DFT results

r2SCAN predicts that TlNO<sub>2</sub> (P3<sub>1</sub>21) (-2.4% (0001) biaxial strain) has a direction-averaged hole mass m<sub>h</sub> (harmonic mean) of 1.462 mₑ, a strain energy of 3.371 meV atom⁻¹ and a ⟨σ<sub>∥</sub>⟩ (tension positive) of -1.195 GPa.
PBEsol gives Z-phase NbCrN (uniaxial strain ε = +1% along [110]) a near-Fermi-level density of states (DOS, window half-width ≈ 0.2 eV) of 0.391 states/eV per atom, a strain energy of 2.114 meV atom⁻¹ and a uniaxial stress (+ tensile, − compressive) of 6.371 GPa.
MS-PBEl gives Nb<sub>2</sub>Ti<sub>4</sub>Cu<sub>3</sub> (P-3m1) a near-Fermi-level density of states (DOS, window half-width ≈ 0.2 eV) of 0.849 states/eV per atom.
r2SCAN predicts that Pu2C3-type Y<sub>2</sub>C<sub>3</sub> has a near-Fermi-level density of states (DOS, window half-width ≈ 0.4 eV) of 0.337 states/eV per atom.
r²SCAN+SOC gives Ca<sub>2</sub>PtAu (Amm2) (uniaxial strain ε = -1.2% along [100]) a near-Fermi-level density of states (DOS, window half-width ≈ 0.2 eV) of 0.346 states/eV per atom, a Fermi velocity averaged over the Fermi surface of 6.667 10⁵ m/s, a strain energy of 0.608 meV atom⁻¹ and a uniaxial stress (+ tensile, − compressive) of -0.568 GPa.
LAK predicts that W<sub>2</sub>AgTe<sub>4</sub> (P3m1) has a near-Fermi-level density of states (DOS, window half-width ≈ 0.2 eV) of 0.196 states/eV per atom.
SevenNet-0 (machine-learned potential) gives ScRuNiGe<sub>2</sub> (I-4m2) a formation energy from the elements of -0.61 eV per atom.
r2SCAN gives Mn<sub>2</sub>N (P4<sub>2</sub>/mnm) a formation energy from the elements of -0.34 eV per atom.
r2SCAN gives Fe<sub>2</sub>NiPb (P4/mmm) a calculated band gap of 0.00 eV.
PBEsol gives a sheet of C3NH5Br an ionisation energy of 6.65 eV.
r2SCAN gives cubic SrTaO<sub>3</sub> (+3% (110) biaxial strain) a near-Fermi-level density of states (DOS, window half-width ≈ 0.2 eV) of 0.240 states/eV per atom, a strain energy of 20.85 meV atom⁻¹ and a ⟨σ<sub>∥</sub>⟩ (tension positive) of 8.394 GPa.
r2SCAN gives Ta<sub>5</sub>C<sub>3</sub>P<sub>2</sub> (R-3m) a lattice parameter a of 3.233 Å, a lattice parameter c of 42.75 Å, a ρ of 12.91 g cm⁻³, a mean NN distance of 2.289 Å, a minimum distance from P to its nearest neighbors of 2.538 Å and a longest P–X distance (X = first-shell neighbor) of 2.551 Å.
r2SCAN gives MgGeS<sub>3</sub> (C2/c) a formation energy from the elements of -0.87 eV per atom.
BLYP predicts that Mn3Pt (Pm-3n) (spins 120° order) has a net spin moment of 0.00 Bohr magnetons per atom.
r2SCAN gives CaSc<sub>2</sub>O<sub>4</sub> (Fd-3m) a direction-averaged hole mass m<sub>h</sub> (harmonic mean) of 1.573 mₑ, a G<sub>H</sub> of 51.94 GPa, a Young's modulus E in the Hill approximation of 139.2 GPa, a C11 of 183.9 GPa and a C12 of 126.4 GPa.
HSE06 predicts that KMg4PAs2 (P4/mmm) has an atomic volume of 24.8 Å^3/atom.